Computed values

We ran DFT-PBEsol on the (100) surface of Rb2NiSb2 in Cmcm (7.3 Å film) and found that its ionization potential (IP) is 2.44 eV.

When a two-dimensional crystal of Al₂Se₃ in P3m1 (2L) is calculated with sX-LDA (remark: doubtful), the ionization potential (IP) is 7.18 eV.

We ran HISS+SOC on a sheet of NbSe2Br2 in C2/m (2 layers) and found that its ionization potential (IP) is 6.16 eV.

When an ordered Mg₀.₄Cd₀.₆Te(11-20) slab in R3m (film thickness 6.9 Å) is calculated with DFT-r2SCAN, the ionization potential (IP) is 5.68 eV.

When an ordered MgS₀.₂Se₀.₈(010) slab in Immm (film thickness 5.4 Å) is calculated with vdW-DF, the ionization potential (IP) is 5.45 eV.

We ran DFT-HSE06 on the (0001) surface of Sr3As2 in P-3m1 (13.5 Å film) and found that its ionization potential (IP) is 3.28 eV.

We ran DFT-HSE06 on the (11-20) surface of ZrGe2O6 in P-31m (9.8 Å film) and found that its ionization potential (IP) is 8.67 eV.

When the (010) surface of MgPb3S3Se in Cm (10.2 Å film) is calculated with DFT-HSE06, the ionization potential (IP) is 5.03 eV.